- zinc-blende GaAs (F-43m), interstitial Ta, in the growth that favours it most, with chemical potentials relative to the elements of -0.51 eV for Ta: r2SCAN with HSE06 band edges (remark: a lower state may be missing; not checked against measurements) ΔE_f(q = +2) with the Fermi energy at the VBM 3.04 eV, ΔE_f(q = +1) with the Fermi energy at the VBM 3.85 eV, ΔE_f(q = 0) with the Fermi energy at the VBM 5.05 eV, ΔE_f(q = -1) with the Fermi energy at the VBM 6.73 eV, formation energy with the Fermi level at midgap 4.39 eV
- zinc-blende cadmium sulphide (F-43m), Si_i, under the most favourable growth conditions for the dopant, Δμ_Si = 0 eV relative to the elemental phase: r2SCAN with HSE06 band edges (remark: a lower state may be missing; the guest may have taken a host atom's site; an unsure finite-size correction; not checked against measurements) ΔE_f(q = +4) with the Fermi energy at the VBM -1.95 eV
- wurtzite InN (P63mc), interstitial Zn, with chemical potentials relative to the elements of -0.03 eV for Zn: r2SCAN with HSE06 band edges (remark: an unsure finite-size correction; a lower state may be missing; not checked against measurements) ΔE_f(q = +2) with the Fermi energy at the VBM -0.30 eV, formation energy with the Fermi level at midgap 0.38 eV
- tetragonal perovskite BTO, Si_i, under the most favourable growth conditions for the dopant, Δμ_Si = -0.39 eV relative to the elemental phase: r2SCAN with HSE06 band edges (remark: the perfect host is probably unstable at 0 K; a lower state may be missing; not checked against measurements) ΔE_f(q = +4) with the Fermi energy at the VBM -7.70 eV, formation energy with the Fermi level at midgap -1.09 eV